The (001) surface of Fe2Co (Fmmm) (5.9 Å film) was studied in DFT (LDA) (remark: doubtful: it includes the strain energy of another functional's geometry), where its surface energy γ equals 3.14 J/m².
Within DFT-PBEsol, a (010)-oriented surface of LaO2 (C2/m) (4.1 Å slab) is found to have a surface energy γ of 0.90 J/m².